First-principles data

According to B3LYP+SOC, BaSrN6Cl2 (Pm) has a K0 of 36 GPa.

At the r²SCAN level, SnSi2Ge3 (Cm) shows an average volume per atom of 23.6 Å³/atom.

At the LDA level, Li3NaSe2 (P-4m2) (remark: without LO-TO splitting) shows a highest phonon wavenumber at q = 0 (without LO–TO splitting) of 414 1/cm.

At the PBEsol level, Ti3VC4 (I4/mmm) shows an elastic tensor component C33 of 594.8 GPa, an elastic tensor component C44 of 185.7 GPa, a VRH Poisson's ratio of 0.210, an aggregate compressional wave velocity VP of 10.26 km/s, a transverse acoustic velocity vT in polycrystalline form of 6.220 km/s and an elastic Debye temperature θD of 964.0 K.

According to SG4, CsRbHfCl6 (F-43m) has a formation energy per atom of -1.97 eV per atom.

At the r²SCAN level, Zn2ScSbO6 (R3) (under uniaxial strain of +2.4% in the [0001] direction) (remark: without LO-TO splitting) shows a highest phonon wavenumber at q = 0 (without LO–TO splitting) of 710 1/cm.

At the WC level, CsKS (P6_3/mmc) shows an average volume per atom of 33.8 Å³/atom.

According to PBEsol, Co2CaGe2 (I4/mmm) has a bulk resistivity at room temperature of 13.8 uOhm cm.

At the PBEsol level, SnInLaSr (F-43m) shows an average volume per atom of 30.4 Å³/atom.

At the HSE06 level, LiTi2Sb3 (P-4m2) shows an average DOS within approximately ±0.2 eV of the Fermi level of 0.286 states/eV per atom.

At the HSE06 level, Al2SbBi (I-42d) shows an average volume per atom of 30.6 Å³/atom.

According to PBEsol, GaInB2As4 (Amm2) has a Voigt–Reuss–Hill shear modulus of 51.16 GPa, a Young's modulus (Voigt–Reuss–Hill average) of 128.4 GPa, a VRH Poisson's ratio of 0.255, a Vickers hardness (empirical model) of 7.726 GPa, an aggregate compressional wave velocity VP of 5.299 km/s and a transverse acoustic velocity vT in polycrystalline form of 3.038 km/s.